First-principles data

r2SCAN gives FeCo8Se4S4 (I4/mmm) (remark: doubtful: it includes the strain energy of another functional's geometry) an energy of mixing from FeCo8S8 and FeCo8Se8 in the Fm-3m structure of 23.31 meV/atom.